HSE06+D3(BJ) predicts that a neutral vacant Te site (site 1 of 3) in S1 Sb2 Se1 Te1 (space group P1) (cell size N_atoms = 30) has a calculated maximum gap around the Fermi energy of 0.643 eV and a calculated energy of the lowest unoccupied state relative to the highest occupied state of 0.643 eV.
r2SCAN predicts that Fe1 Ni1 Pt1 (space group Cmcm) has a unit-cell parameter a of 4.110 Å, a lattice constant b of 7.117 Å, a lattice parameter c of 5.266 Å, a density ρ of 13.35 g/cm^3, a mean nearest-neighbour distance of 2.459 Å and a mean bond length at the Ni site for 11-fold coordination of 2.606 Å.
r2SCAN+rVV10 predicts that F6 Li1 Rb1 Ru1 (space group P312) has a largest on-site spin moment of 1.346 Bohr magnetons.
SG4 gives an As2 Mg1 Sn2(11-20) slab (space group R-3m) (6.1 Å thick layer) a CBM depth below vacuum of 3.79 eV.
HSE06 predicts that an As3 Ba2 La4 N2(101) slab (space group I4/mmm) (4.8 Å thick layer) (remark: doubtful: it includes the strain energy of another functional's geometry) has a surface energy γ of 0.55 J/m^2.
HSE06 predicts that a Cd3 Mg2 S4 Te1(11-20) slab (space group R3m) (6.3 Å thick layer) has a CBM depth below vacuum of 3.50 eV.
PET-OMat-S (machine-learned potential) gives a neutral vacant N site (next to 3 Hf and 3 Zr) in Hf2 N3 Zr2 (space group R3m) (vs. pure elements, 28 atoms/cell) a ΔE_f of 3.30 eV.
PBEsol predicts that a Pt6 Si1 Y2(0001) slab (space group R-3m) (11.5 Å thick layer) has a density of electronic states g(E) within roughly 0.2 eV on either side of the Fermi level of 0.393 states/eV per atom.
PBEsol predicts that As1 Ba3 Be3 H3 P2 (space group R3) has a modulus of rigidity (Hill average) of 46.66 GPa, an E_VRH of 111.9 GPa, a highest Gamma-point phonon wavenumber of the calculated cell of 1470 1/cm, a ΔH_mix relative to BaBePH (P3m1) and BaBeAsH (P3m1) of 0.014 meV per atom, a Poisson's ratio (Hill) of 0.199 and a polycrystalline longitudinal elastic wave velocity v_l of 5.162 km s⁻¹.
r2SCAN predicts that a Pd1 Ru1 Ti4(110) slab (space group P4/mmm) (8.6 Å thick layer) has a density of electronic states g(E) within roughly 0.2 eV on either side of the Fermi level of 0.980 states/eV per atom.
rMS-RPBEl predicts that Li substituting for Ir in NbIr (space group P4/mmm) (1 in 16) (remark: doubtful: it includes the strain energy of another functional's geometry) has a ΔE_sub of 1.82 eV.
PET-OMAD-S (machine-learned potential) gives Ni2In-type Zr2Al a modulus of rigidity (Hill average) of 48.89 GPa, an E_VRH of 125.9 GPa, a second-order elastic constant C11 of 167.9 GPa, a second-order elastic constant C12 of 87.88 GPa, a second-order elastic constant C13 of 47.45 GPa and a second-order elastic constant C33 of 187.9 GPa.
r2SCAN gives Ca2PtAl3 (space group P63/mmc) a density of electronic states g(E) within roughly 0.4 eV on either side of the Fermi level of 0.332 states/eV per atom.
HSE06 predicts that F6 K3 Sc1 (space group C2/m) has a m_e* of 0.59 m0.
LDA gives a neutral vacant Sn site (next to 2 Cu and 6 Ni) in Ag1 Cu1 Ni1 Sn1 (space group R-3m) (cell size N_atoms = 32) a density of electronic states g(E) within roughly 0.4 eV on either side of the Fermi level of 0.443 states/eV per atom.
BEEF-vdW gives a neutral Li interstitial in Ga5 In1 P6 (space group Pm) (cell size N_atoms = 24) a calculated maximum gap around the Fermi energy of 1.429 eV and a calculated energy of the lowest unoccupied state relative to the highest occupied state of 0.000 eV.